WSe2 (No. 186) by r2SCAN and r2SCAN+rVV10 -> εs 11.7 [measured: WSe2 (P63/mmc): static permittivity 9 (along c)]
GaBe2CuTe4 (No. 121), free holes by r2SCAN + SOC (remark: The undoped crystal's own electrons and holes change the coefficient by 10 μV/K or more up to 10¹⁸ per cm³ at 900 K, and the second set's often at heavier doping and lower temperature too. Those values hang on the gap, and on giving electrons and holes the same relaxation time. r2SCAN usually makes a gap too narrow. HSE06 gives these bands a gap of 1.37 eV) -> S at carrier concentration 1e+18 cm⁻³ and T = 300 K 364 uV/K, S at carrier concentration 1e+19 cm⁻³ and T = 300 K 195 uV/K, S at carrier concentration 1e+20 cm⁻³ and T = 300 K 98 uV/K, S at carrier concentration 1e+21 cm⁻³ and T = 300 K 35 uV/K
Y3O2F5 (No. 62) by r²SCAN -> mean on-site interatomic force constant (IFC) for Y 261 N/m, mean on-site interatomic force constant (IFC) for O 197 N/m, mean on-site interatomic force constant (IFC) for F 99 N/m
SrGeV2O8 (No. 15), CB electrons by HSE06 + SOC -> S at carrier concentration 1e+18 cm⁻³ and T = 300 K -730 uV/K, S at carrier concentration 1e+19 cm⁻³ and T = 300 K -532 uV/K, S at carrier concentration 1e+20 cm⁻³ and T = 300 K -334 uV/K, S at carrier concentration 1e+21 cm⁻³ and T = 300 K -145 uV/K
Be2MgSe3 (No. 9), calculated at 300 K by r²SCAN -> third- to second-order force ratio F3/F2 in percent at classical thermal displacements 18, percentage of the inverse lifetime of heat-carrying phonons due to four-phonon collisions 6, coherence contribution to lattice thermal conductivity in percent 1
CrSrTeO6 (No. 163) by r²SCAN -> rms vibrational amplitude of oxygen in the c direction at 298 K 0.094 Å, square root of the mean-square displacement (MSD) of O along an axis normal to c at 298 K 0.090 Å
kotulskite (PdTe) by PBEsol + SOC -> plasma frequency 5.5 eV, vF,rms 0.59 ×10⁶ m/s, logarithmic moment ωln of the Eliashberg function 9.7 meV, λ-weighted rms phonon frequency √⟨ω²⟩ 11 meV, λ⟨ω²⟩ 92 meV², energy below which phonons contribute 50% of the EPC constant λ 9.7 meV
4H-SnSe2 by r2SCAN and r2SCAN+rVV10 (remark: signs depend on the cell's orientation) -> r51^el 2.52 pm/V, r13^el 1.93 pm/V, r33^el 0.98 pm/V